[r2SCAN + T-matrix and Boltzmann transport] 4H-SiC (P63mc, #186), Sn_C center, 4H structure at 300 K, h site of the C sublattice, defect charge +2, 1 × 10^20 defects per cm³, scattering by free carriers omitted, single-mode RTA (remark: this method missed its lab check on dopants that give free carriers; the defect's scattering is probably a little low; rough, as its electronic state depends on the k-points): phonon frequency at 50% cumulative lattice thermal conductivity = 2.4 THz, mean free path below which phonons carry 50% of the heat = 390 nm